Calculated properties

- delafossite CuScO2 (R-3m, rhombohedral), at p = 4.5 GPa: LDA (remark: doubtful) direction-averaged hole mass mh (harmonic mean) 0.849 m_e
- rock-salt CaO (Fm-3m): revPBE+D3(BJ) theoretical minimum vertical band gap 4.113 eV [experiment: smallest direct gap = 6.88 eV (NaCl structure, 2 K, at X)]
- tetragonal InKTe2 (I4/mcm, tetragonal): PBE direction-averaged hole mass mh (harmonic mean) 0.643 m_e
- rhombohedral BiKTe2 (R-3m, rhombohedral), +1.6% equibiaxial strain in (0001): SevenNet-l3i5 (machine-learned potential) E_strain 2.620 meV per atom, average in-plane normal stress (+ tensile, − compressive) 0.684 GPa
- Y3InN4 (Cmmm): r²SCANh theoretical minimum vertical band gap 1.910 eV
- Li4Ag2ZnGe (R3m): PBEsol electronic density of states near the Fermi level (within about 0.2 eV) 0.255 states/eV per atom
- trigonal Zn2MgCd3O6 (P31m, trigonal), [11-20] axis strained uniaxially by -1%: r2SCAN volume 13.9 A^3/atom
- tetragonal Al4CuPt (P4/mmm, tetragonal): MACE-MPA-0 (machine-learned potential) volume 17.1 A^3/atom
- monoclinic Hf3W4Si5 (Cm, monoclinic): PBE formation energy per atom -0.09 eV per atom
- rhombohedral GaInPSb (R3m, rhombohedral): HSE06 theoretical minimum vertical band gap 0.464 eV
- rock-salt ScBi (Fm-3m): PBEsol (remark: without LO-TO splitting) highest Γ-point phonon frequency 194 cm^-1
- cubic Ru2SrBaO6 (Fm-3m, cubic): PBEsol volume 12.3 A^3/atom